At the DFT-r2SCAN level, CoAu7As16 (cobalt gold arsenide) (P1) shows a heat of formation of -0.01 eV/atom.